DFT results

An In atom (with a share of the trapped electrons; neighbours O at 2.08, 2.09, 2.34 and 2.46 Å; nearest metal Ga at 2.62 Å; 2.65 Å from the defect) at interstitial H (charge -1; as a hydroxyl; nearest metals Zn at 2.4 Å, Zn at 2.5 Å, In at 2.6 Å, In at 2.6 Å and In at 2.7 Å) in amorphous In-Ga-Zn oxide (In:Ga:Zn = 2:1:3) was studied in LAK on r2SCAN geometries (remark: such values missed their lab check, which had only other elements; a learned potential made the glass; metals trap two of the electrons, and in HSE06 such forms are almost never as stable as charge +1; includes a lasting rearrangement of the glass; the sign means little, as η is near 1), where its quadrupole coupling C_Q of ¹¹⁵In equals 288 MHz and its field-gradient asymmetry η equals 0.93.